| Crystal | Symmetry | System | Theory | Remark | Result |
|---|---|---|---|---|---|
| sinoite (disilicon dinitride oxide) | - | F incorporated on the O sublattice, spin state with total moment 0 μB for defect charge +1 and 1 μB for defect charge 0 | HSE06 + one-dimensional multiphonon theory | one charge is never the lowest (negative U); one vibration describes it poorly; from an extrapolated curve; other routes probably dominate; such values missed their lab check badly, and real capture can be far faster | direct nonradiative multiphonon electron capture cross section at room temperature, initial charge state +1 1.8e-15 cm²; direct nonradiative multiphonon electron capture cross section at T = 150 K, initial charge state +1 1.2e-16 cm²; direct nonradiative multiphonon electron capture cross section at T = 450 K, initial charge state +1 6.9e-15 cm²; nonradiative electron capture coefficient at room temperature, direct multiphonon emission, for a center initially in charge state +1 3.1e-08 cm³/s; apparent activation energy for thermally activated electron capture, from σn(T) near 300 K, capture at charge +1 0.10 eV |
| non-crystalline HfO2 carrying 6.7 OH per nm² of surface | - | Cl atom (bonded to Si, and to Hf of the surface; one of 2 alike) of intact adsorbed SiMeCl3, coverage = 0.84/nm2 | r²SCAN ΔSCF on r²SCAN+rVV10 geometries | not checked against measurements; one small patch, and a learned potential made the glass; at best metastable, as a reacted form is lower; a bond of the surface opens | core-level Cl 2p3/2 binding-energy shift (relative to Cl bonded to Si in gaseous SiMeCl3) -2.90 eV; initial-state part of the Cl 2p3/2 shift (relative to Cl bonded to Si in gaseous SiMeCl3) -1.51 eV; final-state (screening) part of the Cl 2p3/2 shift (relative to Cl bonded to Si in gaseous SiMeCl3) -1.39 eV |
| third transition state in the aqueous cleavage of the Si-O bond of Si(CF3)(OH)2-OSiH3 (a cluster model of a low-k film or a silane's monolayer) by water | - | 3 further explicit waters, in pure water, associative path; at this point: H transfer | B3LYP-D4/C-PCM | - | Si-O bond distance (bond to the leaving group) 1.860 angstrom; magnitude of the unstable-mode frequency 568 cm^-1 |
| α-cristobalite SiO2(101) slab bearing 4.9 single silanols (≡Si-OH) per square nanometer of surface | - | band of the Si-O stretch of OH bonded to Si (mixed with the motion of the slab's own bonds; the higher in wavenumber of 2 such; 2 modes per cell) at the reacting site after the step O-SiMe3* + SiH2Cl2 → O-SiH2Cl* + SiMe3Cl (earlier: SiMe3(NMe2) binds at O-H and loses NMe2 as HNMe2), lateral cell size 1.6 nm² | r²SCAN+rVV10 | the product may have lower forms | avg. bond length (stretching bonds) 1.626 angstrom; longitudinal Cartesian force constant between the bonded atoms 27.1 eV/Å²; share of the assigned vibration in the band 64 % |
| CuAl2 (copper dialuminide) | I4/mcm | C16 crystal, stretched in the [001] direction, cell otherwise free to relax | r2SCAN meta-GGA | - | true tensile stress at 1% strain 1.67 GPa; true tensile stress at 2.5% strain 3.87 GPa; true tensile stress at 5% strain 6.79 GPa; true tensile stress at 5.6% strain 7.11 GPa; true tensile stress at 6.2% strain 7.18 GPa; true tensile stress at 6.9% strain 6.99 GPa |
| OH/H-terminated GaAs(110) surface, with one OH atop every topmost Ga and one H atop every topmost As | - | recoil ejection of H from the surface, momentum imparted along the outward normal to the topmost atom, H, held to the surface by 1 H-O bond, 1.35 nm² surface cell at 0 K | PBEsol on r²SCAN geometries | not checked against measurements | rigid dissociation energy for loss of neutral H (no atoms relaxed) 5.26 eV |
| cubic ZnO (110) slab model (rock salt, Fm-3m, 10 cation layers, no substrate) | - | 2×2 supercell, 3 H2O adsorbed on each surface per 51 Å² cell | r²SCAN+rVV10 | not checked against measurements | energy with respect to bulk wurtzite (P63mc) and gas-phase H2O at 0 K 168.8 meV per cation; energy of the bulk phase the film was cut from, relative to bulk wurtzite (P63mc) 148.0 meV per cation |
| CH3Br/W(110) adsorption system | - | - | RPBE//rev-vdW-DF2 | the same calculation in rev-vdW-DF2 missed its lab check | binding energy to the surface (negative if bound) -0.18 eV; E_form (ref. CH4(g), HBr(g), H2(g)) 0.66 eV |
| amorphous oxide with a metal composition of In:Ga:Zn = 2:3:1 | - | O atom (bonded to 1 In, 1 Ga and 1 Zn; to 1 In, 2 Ga and 1 Zn without the defect; 3.37 Å from the defect) at an O vacancy holding one H (charge +1; as H on metal; the missing O was bonded to 2 In and 2 Ga; nearest metals Ga at 1.9 Å, Ga at 2.2 Å, In at 2.4 Å, In at 2.4 Å and Zn at 3.5 Å) | r2SCAN meta-GGA | such values missed their lab check; a learned potential made the glass | C_Q (e²qQ/h) of ¹⁷O -3.84 MHz; asymmetry parameter η of the electric field gradient tensor 0.86 |
| cleavage of HCOOH* into CHOH* and O* on the (0001) face of ruthenium predosed with 1.3 chd per square nanometre | - | 1.59 nm² cell, chd: 1,3-cyclohexadiene | optB88-vdW//rev-vdW-DF2 | the same calculation in rev-vdW-DF2 missed its lab check on clean surfaces' barriers; the search may have missed a lower arrangement of the layer | forward activation barrier from the adsorbed reactant 0.66 eV |
| first transition state for cleavage of the Sn–O bond in the SnO2 cluster model Sn(OH)3-OSn(OH)3 by HF2⁻ in aqueous solution | - | 3 further explicit waters, etchant at 1 mol/L, a path on which the metal first binds the new group; at this point: Sn-F forms and H transfer | ωB97M-V/SMD//B3LYP-D4 | - | Sn-O Wiberg bond order (bond to the leaving group) 0.36; Wiberg index of the developing Sn···F bond 0.16 |
| palladium at the coincidence-lattice interface of molybdenum (110) with the titanium-terminated (111) face of TiN | - | one solute per 0.98 nm² of interface, lattice-matched at 14:13 surface cells with a 0.8° twist, mismatch strain of 0.2% and -2.7% taken up by TiN | r2SCAN meta-GGA | this method missed its lab check; an idealized interface, with no sites tried inside the TiN | Rice-Wang change in cleavage work per impurity atom (negative when embrittling), impurity left on the Mo side of the cleaved interface -0.53 eV; work of separation with solute minus that without, per area (solute on the Mo side of the fracture) -0.09 J/m2 |
| As1 Ge1 Se1 | Pnna | Te incorporated on the Se sublattice, under the most favourable growth conditions for the dopant, Δμ_Te = 0 eV and Δμ_Se = -0.45 eV relative to the elemental phases | r²SCAN+rVV10 with HSE06 band edges | the defect may not keep this charge in a larger cell; not checked against measurements | formation energy (charge +1, Fermi level at VBM) 0.16 eV |
| WS2 | - | recoiling W atom, 2H polytype, bonded to 6 S, 150-atom cell at 0 K, at r2SCAN+rVV10's lattice, kicked along [0.69 0.31 -1 -0.51], 31° from pointing at a bonded neighbour, on a line that passes 1.2 Å from the S atom 2.1 Å ahead, one trajectory after a recoil of 17.2 eV | r²SCAN molecular dynamics | - | PKA displacement at t = 1057.87 fs 2.94 angstrom |
| Ga2O3 in the amorphous phase | - | O atom (bonded to 3 Ga; 2.49 Å from the defect) at an O vacancy (charge +2; the missing O was bonded to 3 Ga; nearest metals Ga at 1.9 Å, Ga at 2.4 Å, Ga at 2.7 Å, Ga at 3.0 Å and Ga at 3.2 Å) | r2SCAN meta-GGA | not checked against measurements; a learned potential made the glass; without the cell's charged background, about 0.2 eV higher per unit of positive charge; with the core hole its sign may differ | initial-state contribution to the O 1s binding energy shift from the average over O atoms in the defect-free film 0.30 eV; initial-state O 1s core-level binding energy shift relative to the same atom in the defect-free structure 0.17 eV |
| monoclinic P21/c ZrO2 with 3.12% anion-site C doping and 3.12% of O sites vacant for charge compensation | - | fully relaxed Zr32C2O60 supercell | r²SCAN+rVV10 | - | mass per unit volume 5.719 g/cm^3; effective polar phonon frequency 354 cm^-1 |
| amorphous Ga-Zn-O with Ga:Zn = 1:5 | - | O atom (neighbours Zn at 1.78 Å (which has 3 O), Zn at 1.91 Å (4 O), Zn at 1.91 Å (4 O); 3.05 Å from the defect) at an O vacancy holding one H (charge +1; as H on metal; the missing O was bonded to 1 Ga and 2 Zn; nearest metals Ga at 1.8 Å, Zn at 1.9 Å, Zn at 2.4 Å, Zn at 3.3 Å and Zn at 3.6 Å) | HSE06 ΔSCF on r²SCAN geometries | not checked against measurements; a learned potential made the glass; without the cell's charged background, about 0.2 eV higher per unit of positive charge | XPS chemical shift ΔEb of the O 1s level relative to its mean in the defect-free film -0.28 eV |
| gaseous SbCl2(OiPr) | - | name: dichloro(isopropoxo)antimony | CCSD(T)//ωB97X-D3(BJ) | not checked against measurements; the ion is at best metastable | adiabatic IE 9.69 eV |
| SiO2 on Si0.75Ge0.25(110) biaxially strained to the Si lattice constant | - | Si atom (bonded to 3 Si at 2.33 to 2.35 Å; 0.0 Å from the defect's centre; 0.5 Å into the Si0.75Ge0.25 from the interface) at a Si dangling bond (backed by three Si, a centre of the Pb family) (charge -1; 0.5 Å into the Si0.75Ge0.25 from the interface) in a stack | PBEsol ΔSCF on HSE06 geometries | atoms' shifts narrowly missed their lab check; one small model of the interface; the frozen core made Si's shifts 12% too large in test molecules | Si 2p BE shift (reference: mean line position inside defect-free Si0.75Ge0.25) -1.47 eV; initial-state component of the Si 2p binding-energy shift, referenced to the average peak position inside the pristine Si0.75Ge0.25 -1.50 eV; screening contribution to the Si 2p core-level shift, referenced to the average inside the Si0.75Ge0.25 without the defect 0.03 eV |
| otherwise H-saturated Ge(110) surface | - | band of the wag of SiH2 bonded to C and Ge (mixed with the rock of CH3 bonded to Si; Si-C stretch of CH3 bonded to Si; one mode per cell) at the reacting site after the step SiH3CH3(g) → SiH2CH3* + H* (at two bonded surface atoms (bare Ge and bare Ge)), lateral cell size 1.4 nm² | r²SCAN+rVV10 | not checked against measurements; the product may have lower forms | IIR per cell (E ⊥ surface) 7.0 km/mol |
| amorphous Al2O3 on amorphous InGaZn4O7 | - | Al atom (bonded to 3 O at 1.77 to 1.79 Å and 1 N at 1.78 Å; bonded to the added N; 5.1 Å into the amorphous Al2O3 from the interface) at an O vacancy with added N (charge -1; 5.3 Å into the amorphous Al2O3 from the interface) in a stack | HSE06 ΔSCF | atoms' shifts narrowly missed their lab check; one small model of the interface; the frozen core made Al's shifts 12% off in test molecules | Al 2p binding energy shift relative to the average inside the defect-free amorphous Al2O3 -1.09 eV |
| thermal ALD cycle Co(CO)3(NO)/purge/O2/purge/CH3OH/purge for Co growth on Co(0001) | - | doses: 10 Pa for 2 s then 100 Pa for 10 s then 100 Pa for 10 s, with 5 s purges | a mean-field microkinetic model on optB88-vdW//rev-vdW-DF2 (worse than guessing on published processes) | this model missed its lab check; the model has no sink for the precursor's carbon, so any that stays limits growth; unlimited, CVD-like growth from an endless supply of gas, with solid Co3O4 favoured | net per-cycle Co growth at 200 °C 0.28 atoms/nm² |
| polar orthorhombic (Pca21) HfO2 with Be on 3.12% of the cation sites and compensating vacancies on 1.56% of the O sites | - | clamped to the polar phase's (111) plane at +2% biaxial strain, in its own lowest orientation, one quasi-random Hf31BeO63 cell | r2SCAN meta-GGA | not checked against measurements | ΔE relative to the polar Pca2_1 film 0.2 meV per formula unit |
| threefold-coordinated Al bonded to two N and one O, in place of a Si dangling bond, near the Si4O5N2/Si(001) interface | - | depth in a-Si4O5N2 = 1.9 Å, relative to interface 1 | r2SCAN meta-GGA | one site in one model; shallow levels aren't counted | defect charge stable across the Si bandgap 0.00 e |
| gas-phase proton-transfer reaction Al(CH3)3 + HBr → Al(CH3)2Br + CH4 | - | - | ωB97X-D3(BJ) | - | 298 K reaction entropy at 1 bar -5.6 J/(mol K); zero-point energy difference (products minus reactants) 13.0 kJ mol⁻¹ |
| Ruddlesden-Popper Sr4Ti3O10 with 1 Pb for Sr in 2 formula units | - | stress-free, space group P1, the ideal Ruddlesden-Popper cell's axes a ≤ b | PBEsol on r²SCAN+rVV10 geometries | this method missed its lab check | high-frequency dielectric constant along a 6.11; bb component of the electronic dielectric tensor 6.04; high-frequency relative permittivity parallel to the c axis 5.86 |
| amorphous InGaZnO4 surface carrying 6.9 × 10¹⁴ OH/cm² | - | band of the Al-O stretch of O bonded to Al and two Zn (mixed with the skeletal bend at Zn bonded to four O; one mode per cell) at the reacting site before the step O-H* + O-AlCl2* → (O)2AlCl* + HCl (earlier: AlCl3 monomer binds at O-H and loses Cl as HCl), lateral cell size 1.2 nm² | r²SCAN+rVV10 | not checked against measurements; one small patch, and a learned potential made the glass; other bonds also changed, which the equation doesn't show | IIR per cell (E ⊥ surface) 27 km/mol |
| TiSi2 (titanium disilicide) | Fddd | migration of the Ir interstitial, lattice constants ordered as a < b < c | RPBE on r²SCAN geometries | not checked against measurements | 3D migration barrier 1.18 eV; highest saddle-point energy along the Ir diffusion path relative to bulk Ir 2.75 eV |
| HfC (hafnium monocarbide) | Fm-3m | Fe incorporated on the C sublattice, element-rich limits at μi = μi(pure element) or where a vacancy formation energy reaches zero, other compounds neglected | optB86b-vdW on r²SCAN geometries | not checked against measurements | defect formation energy of dissolved Fe, Hf-rich chemical potentials, bulk Fe reference 4.34 eV; defect formation energy of dissolved Fe, C-rich chemical potentials, bulk Fe reference 5.75 eV |
| CH3CH2OH* → CH3CHOH* + H* on Rh(111) with 2.5 Me-amd per nm² | - | 1.57 nm² cell, Me-amd: N,N'-dimethylacetamidinate | r²SCAN+rVV10//rev-vdW-DF2 | the same calculation in rev-vdW-DF2 missed its lab check on clean surfaces' barriers; the slab's lower magnetic state isn't used; it binds differently on the clean surface; the clean surface's cell may differ in width | ΔΔE_TS (covered − clean, each vs. gas phase) 0.04 eV |
| alpha-gallium(III) nitride | - | N–Si defect pair (N_i–Si_Ga), charge +1, spin 1/2, about Cs symmetry, nucleus: N with 1 N at 1.35 Å and 2 Ga at 1.90 Å, part of the defect and with the most spin | r²SCAN on HSE06 geometries | in a test radical the isotropic part was over 25% off the all-electron value | ¹⁴N isotropic hyperfine coupling constant 50.3 MHz; ¹⁴N dipolar HFCC A_dip (A∥ = A_iso + 2A_dip) 35.5 MHz |
| interstitial hydrogen close to the interface between Al2SiO5 and GaN(0001) | - | 2.8 Å into amorphous Al2SiO5 from interface 2, N face (000-1) of GaN against Al2SiO5, bonded to 1 O at charge +1 and to 1 Al at charge -1 | TASK | one site in one model; a metastable level in HSE06; its depth differs with its charge; the same calculation in HSE06 missed its lab check | E(0/-1) − EV, with EV of GaN 0.32 eV |